First-principles data

At the r2SCAN level, a substitutional rhodium impurity at the indium site (Rh<sub>In</sub>) in InAlP<sub>2</sub> in P-4m2 (remark: the spin is unsure) shows a number of unpaired electrons in the +2 charge state of 0.0, a number of unpaired electrons in the +1 charge state of 1 and a local magnetic moment on the Rh atom in charge state +1, within its PAW sphere of 0.43 μ_B.